Simulation summary

PET-MAD-S 1.6 (machine-learned potential) gives the aluminum indium sulfide AlInS₂ [R-3m] (with the lattice vectors of ScInS₂) a modulus of rigidity (Hill average) of 23.81 GPa, an E_VRH of 58.96 GPa, a second-order elastic constant C11 of 74.81 GPa, a second-order elastic constant C12 of 25.66 GPa, a second-order elastic constant C13 of 15.30 GPa and a second-order elastic constant C33 of 75.90 GPa.

PET-OMAD-S (machine-learned potential) predicts that the rubidium yttrium bismuth sulfide Rb₂YBiS₄ [P2/m] has a formation energy from the elements of -1.4 eV/atom.

r2SCAN predicts that the iron cobalt aluminum carbide Fe₂CoAlC [P4/mmm] (at 3 GPa) (remark: doubtful) has an atomic volume of 11 Å³ per atom.

HSE06 predicts that the Zr-Ni-Ag-Sn compound Zr₄Ni₅Ag₃Sn₄ [P-43m] has a D(E) averaged from about 0.4 eV below to about 0.4 eV above E_F of 0.262 states/eV per atom.